Simulation summary

When Cr1 F8 Fe7 Mg4 O32 S8 (space group P-1, #2) is calculated with r2SCAN+U, the formation energy is -2.04 eV per atom.
We ran r2SCAN+rVV10 on a (001) slab of Cd2 Cl1 H1 Hg1 O3 (space group C2/m, #12) and found that its semilocal ionisation energy is 8.01 eV and its semilocal electron affinity is 6.52 eV.
When a (102) slab of Ag1 In1 Te4 Zn2 (space group I-42m, #121) is calculated with r2SCAN+rVV10, the surface energy is 0.42 J/m².
We ran r2SCANh on Gd1 Na1 O48 V16 Zn6 (space group P1, #1) (remark: the magnetic order is undecided) and found that its net magnetic moment is 0.10 μB per atom.
We ran r²SCAN on a (121) slab of Al1 Pd4 (space group I4/m, #87) and found that its work function is 4.91 eV.
We ran r²SCAN on Hf4 In2 N3 (space group R-3m, #166) and found that its formation energy is -1.12 eV per atom.
We ran r²SCAN on Al1 Nb1 Pt1 (space group Cmcm, #63) and found that its net magnetic moment is 0.00 μB per atom.
We ran r²SCAN on Cu1 Ir15 O36 (space group P2/m, #10) and found that its volume is 11.0 Å³ per atom.
We ran r2SCAN+D3 on TiS3 (space group P21/m) and found that its bulk modulus is 45 GPa.
We ran GGA-PBEsol on a (103) slab of C11b TaNi2 (NSP calculation) and found that its surface energy is 2.96 J/m².
When K1 Nb2 O5 (space group Cmcm, #63) is calculated with r²SCAN (remark: the magnetic order is undecided), the largest atomic moment is 0.41 μB, the magnetisation is 0.09 T, the size of the spin polarisation at Fermi level is 68 % and the lead of parallel spins over the best other order is 0.0 meV per magnetic atom.
In the lab, Ac2O3 (hexagonal La2O3 type, P-3m1) shows a density of 9.19 g/cm³ (X-ray diffraction). When Ac2O3 (space group P-3m1) (no spin) is calculated with r²SCAN, the density is 9.09 g/cm³ and the cohesive energy is 6.71 eV/atom.
When As1 Cs1 Cu1 Rb1 (space group Pmn21, #31) (start: r²SCAN) is calculated with GW (G0W0 from r2SCAN), the computed band gap is 1.14 eV.
When Hf2 Mg1 S6 Yb1 (space group C2/m, #12) is calculated with HSE, the computed band gap is 1.20 eV.
When Ti3N2 (space group Immm) is calculated with the RPA on formation and cohesion (on r2SCAN's orbitals) (remark: from hcp Ti), the formation energy by the RPA is -1.51 eV per atom.
We ran r2SCANh on Hf16 Mg16 N31 P1 (space group Fmm2, #42) and found that its net magnetic moment is 0.00 μB per atom.